HfO2 (Pca21), Si on Hf's site next to a vacancy of O, charge +1, spin 1/2, on the O site with 4 Hf at a mean 2.18 Å, about C1 symmetry, nucleus: Hf with 6 O at 2.05 to 2.24 Å, 3.37 Å from the atom with the most spin by PBEsol on HSE06 geometries (remark: hardly checked against measurements for such a metal; the electron may be partly the host's own; the orbital term is left out, and may be large; the isotropic part lacks core polarization) => isotropic ¹⁷⁷Hf hyperfine coupling a 27.1 MHz, axial ¹⁷⁷Hf hyperfine coupling b (A∥ = a + 2b) 7.52 MHz
ordered Hf0.5Zr0.5O2 (Pc, no. 7), W_Hf-N_O associate, polar orthorhombic phase, Hf and Zr in alternate (001) planes, charge -1, spin 1, on the O site with 2 Hf and 2 Zr at a mean 2.19 Å, about C1 symmetry, nucleus: Hf with 7 O at 2.05 to 2.27 Å, 3.53 Å from the atom with the most spin by r2SCAN on HSE06 geometries (remark: hardly checked against measurements for such a metal; the isotropic part lacks core polarization) => isotropic ¹⁷⁷Hf hyperfine coupling a 4.40 MHz, axial ¹⁷⁷Hf hyperfine coupling b (A∥ = a + 2b) 0.28 MHz